Computed values

WTi2ReS8 (P-6m2) (+1.6% biaxial strain in the (0001) plane) was studied in PBE+D3(BJ), where its lattice constant a equals 3.284 Å, its lattice constant c equals 23.32 Å, its density equals 5.505 g/cm³, its mean distance to the nearest neighbour equals 2.418 Å, its shortest distance from Ti to its first shell of neighbours equals 2.415 Å and its longest distance from Ti to its first shell of neighbours equals 2.432 Å.

rhombohedral ordered Ga$_{0.5}$Al$_{0.5}$N (R3m) (R3m ordering, 38% unlike pairs) was studied in r²SCAN, where its lattice constant a equals 3.135 Å, its lattice constant c equals 61.45 Å, its density equals 4.750 g/cm³ and its mean distance to the nearest neighbour equals 1.905 Å.

Within GGA-PBEsol, hexagonal LaNi$_{2}$Zn (P6$_{3}$/mmc) (biaxial ε$_{∥}$ = -2.4%, (0001) plane) is found to have a lattice constant a of 5.069 Å, a lattice constant c of 16.54 Å, a density of 8.709 g/cm³, a mean distance to the nearest neighbour of 2.594 Å, a shortest distance from La to its first shell of neighbours of 2.853 Å and a longest distance from La to its first shell of neighbours of 3.344 Å.

FeCo2Ni (Cmmm) was studied in GGA-PBE, where its lattice constant a equals 4.995 Å, its lattice constant b equals 7.136 Å, its lattice constant c equals 2.488 Å, its density equals 8.703 g/cm³, its mean distance to the nearest neighbour equals 2.488 Å and its shortest distance from Fe to its first shell of neighbours equals 2.488 Å.